According to PBE+U linear response, mean field, Sr$_{2}$CoSbO$_{6}$ (P$\bar{1}$) (transition: Néel) has a mean-field Néel temperature by linear response of 133 K.
At the DFT (PBE) level, Zn$_{2}$(NH$_{3}$)H(BH$_{4}$)$_{2}$(NH$_{2}$) (P1) shows a density of 1.51 g/cm³, an energy above competing phases of 109 meV/atom and a cohesive energy of 2.99 eV/atom.
According to DFT (PBE), Cs$_{2}$YScO$_{4}$ (Cmc2$_{1}$) has a density of 3.65 g/cm³, an energy above competing phases of 13 meV/atom and a cohesive energy of 5.41 eV/atom.
At the r2SCAN meta-GGA level, K$_{2}$BiCl$_{6}$ (P2$_{1}$/c) shows a largest atomic moment of 0.13 μB.
According to r2SCAN+rVV10, Sc$_{2}$InCl$_{5}$F$_{2}$ (C2/m) has an energy above competing phases of 11 meV/atom.
According to DFT (PBE), MgScO(BO$_{3}$) (C2/m) has a volume of 10.6 Å³/atom.
At the r2SCAN meta-GGA level, Li$_{2}$Mn$_{2}$GaTe$_{5}$ (P1) shows an energy of formation of -0.65 eV/atom.
At the r2SCAN meta-GGA level, Li4BeO3 (Cccm) shows a net moment of 0.00 μB/atom.